Simulation summary

| formula | system | functional | remark | net Ir growth per cycle (200 °C) [atoms/nm²] | net Ir growth per cycle (300 °C) [atoms/nm²] | net Ir growth per cycle (400 °C) [atoms/nm²] |
|---|---|---|---|---|---|---|
| plasma-free ALD of Ir metal on Ir(111) with IrH(CO)₄ and cyclohexa-1,3-diene | doses: 10 Pa for 2 s then 100 Pa for 10 s, with 5 s purges, chd: 1,3-cyclohexadiene | a mean-field microkinetic model on r2SCAN+rVV10//rev-vdW-DF2 (worse than guessing on published processes) | this model missed its lab check; the model has no sink for the precursor's carbon, so any that stays limits growth; unlimited, CVD-like growth from an endless supply of gas, with solid C favoured | 220 | 9100 | 100000 |